Computed values

- Be1 Si1 Te3 (Pcca): r2SCAN+rVV10 density 4.64 g/cm³, cohesive energy 3.43 eV/atom